First-principles data

beta-quartz-type BeF$_2$, electrons in the conduction band; HSE06 + SOC; maximum power factor per unit relaxation time (PF/τ) at 300 K: 3.5 ×10¹⁰ W/(m K² s); maximum power factor per unit relaxation time (PF/τ) at 600 K: 9.6 ×10¹⁰ W/(m K² s); maximum power factor per unit relaxation time (PF/τ) at 900 K: 18 ×10¹⁰ W/(m K² s)
La$_2$SiO$_4$(CN$_2$) [P-1], holes in the valence band; r²SCAN + SOC; maximum power factor per unit relaxation time (PF/τ) at 300 K: 12 ×10¹⁰ W/(m K² s); maximum power factor per unit relaxation time (PF/τ) at 600 K: 22 ×10¹⁰ W/(m K² s); maximum power factor per unit relaxation time (PF/τ) at 900 K: 30 ×10¹⁰ W/(m K² s)
RbC$_4$N$_5$ [P2$_1$/c], electrons in the conduction band; HSE06 + SOC (remark: The electrons are so heavy that they may hop rather than move in bands, which the calculation assumes); maximum power factor per unit relaxation time (PF/τ) at 300 K: 4.6 ×10¹⁰ W/(m K² s); maximum power factor per unit relaxation time (PF/τ) at 600 K: 4.6 ×10¹⁰ W/(m K² s); maximum power factor per unit relaxation time (PF/τ) at 900 K: 4.3 ×10¹⁰ W/(m K² s)
Ag2SiP2 [I-42d], holes; HSE06 + SOC; maximum S²σ/τ at 300 K for abs(S) ≥ 100 μV/K: 2.2 ×10¹⁰ W/(m K² s); maximum S²σ/τ at 600 K for abs(S) ≥ 100 μV/K: 6.6 ×10¹⁰ W/(m K² s)
Ba$_4$ZrO$_6$ [R-3c], electrons in the conduction band; HSE06 + SOC (remark: The electrons are so heavy that they may hop rather than move in bands, which the calculation assumes); maximum power factor per unit relaxation time (PF/τ) at 300 K: 13 ×10¹⁰ W/(m K² s); maximum power factor per unit relaxation time (PF/τ) at 600 K: 18 ×10¹⁰ W/(m K² s); maximum power factor per unit relaxation time (PF/τ) at 900 K: 21 ×10¹⁰ W/(m K² s)
Pb$_2$ZrTiO$_6$ [P4mm], electrons in the conduction band; r²SCAN + SOC; maximum power factor per unit relaxation time (PF/τ) at 300 K: 13 ×10¹⁰ W/(m K² s); maximum power factor per unit relaxation time (PF/τ) at 600 K: 29 ×10¹⁰ W/(m K² s); maximum power factor per unit relaxation time (PF/τ) at 900 K: 44 ×10¹⁰ W/(m K² s)
CaLaGaO$_4$ [Pnma], electrons in the conduction band; r²SCAN + SOC; maximum power factor per unit relaxation time (PF/τ) at 300 K: 2.8 ×10¹⁰ W/(m K² s); maximum power factor per unit relaxation time (PF/τ) at 600 K: 7.9 ×10¹⁰ W/(m K² s); maximum power factor per unit relaxation time (PF/τ) at 900 K: 14 ×10¹⁰ W/(m K² s)
Sr$_3$Sc$_4$O$_9$ [R3], holes in the valence band; r²SCAN + SOC (remark: The holes are so heavy that they may hop rather than move in bands, which the calculation assumes); maximum power factor per unit relaxation time (PF/τ) at 300 K: 15 ×10¹⁰ W/(m K² s); maximum power factor per unit relaxation time (PF/τ) at 600 K: 19 ×10¹⁰ W/(m K² s); maximum power factor per unit relaxation time (PF/τ) at 900 K: 20 ×10¹⁰ W/(m K² s)
YbIn$_2$Se$_4$ [Cccm], electrons in the conduction band; HSE06 + SOC; maximum power factor per unit relaxation time (PF/τ) at 300 K: 14 ×10¹⁰ W/(m K² s); maximum power factor per unit relaxation time (PF/τ) at 600 K: 31 ×10¹⁰ W/(m K² s); maximum power factor per unit relaxation time (PF/τ) at 900 K: 43 ×10¹⁰ W/(m K² s)
AgGeSiP$_3$ [Cm], holes in the valence band; r²SCAN + SOC (remark: The undoped crystal's own electrons and holes change the coefficient by 10 μV/K or more up to 10²⁰ per cm³ at 300 K, up to 10²⁰ at 600 K and up to 10²⁰ at 900 K, and the second set's often at heavier doping and lower temperature too. Those values, of which some even have their sign reversed, hang on the overlap, and on giving electrons and holes the same relaxation time. r2SCAN can close a real gap. HSE06 gives these bands a gap of 0.31 eV); maximum power factor per unit relaxation time (PF/τ) at 300 K: 6.0 ×10¹⁰ W/(m K² s); maximum power factor per unit relaxation time (PF/τ) at 600 K: 15 ×10¹⁰ W/(m K² s); maximum power factor per unit relaxation time (PF/τ) at 900 K: 21 ×10¹⁰ W/(m K² s)
BaCaZnTe3 [Cmcm], holes; HSE06 + SOC; maximum S²σ/τ at 300 K for abs(S) ≥ 100 μV/K: 4.8 ×10¹⁰ W/(m K² s)
HgSnSe [P3m1], electrons; HSE06 + SOC; maximum power factor per unit relaxation time (PF/τ) at 300 K: 13 ×10¹⁰ W/(m K² s); maximum power factor per unit relaxation time (PF/τ) at 600 K: 45 ×10¹⁰ W/(m K² s); maximum power factor per unit relaxation time (PF/τ) at 900 K: 81 ×10¹⁰ W/(m K² s)